gaseous Ge(NMe2)2, name: bis(dimethylamido)germanium / binary-encounter-Bethe (BEB) theory on G0W0 levels//ωB97X-D3(BJ) (remark: this method missed its lab check) / maximum total ionisation cross section by electron impact 21.3 Å²
β-phase Ga2O3(010) surface after hydroxylation, with areal densities of 5.8 nm⁻² for terminal OH and 5.8 nm⁻² for bridging OH, reaction O-H* + AlCl3 → O-AlCl2* + HCl (first ligand exchange), surface cell area 1.37 nm² / r2SCAN+rVV10 (remark: this method missed its lab check on barriers; a lower path may exist; the saddle may be that of another motion) / E_a (relative to an intermediate) 1.16 eV / transition state energy with respect to the isolated reactants -2.06 eV / E_a,rev (from an intermediate) 1.08 eV